Simulation summary

PdH (space group Fm-3m)
functional: rev-vdW-DF2
remark: has imaginary modes
shortest H-H distance: 2.908 Å
shortest H-Pd distance: 2.056 Å
shortest Pd-Pd distance: 2.908 Å